Computed values

Ta_i in monoclinic hafnium dioxide [P21/c, monoclinic] (charge -2, spin 1/2, about C1 symmetry, nucleus: Ta with 5 O at 2.12 to 2.22 Å and 3 Hf at 2.56 to 2.84 Å, part of the defect and with the most spin) was studied in r2SCAN on HSE06 geometries (remark: transition-metal guests' couplings missed their lab check; this charge is never the stable one; the orbital term is left out, and may be large; the isotropic part lacks core polarization; in a test radical the isotropic part was over 25% off the all-electron value), where its tantalum-181 axial hyperfine constant (A∥ − a)/2 equals 34.3 MHz.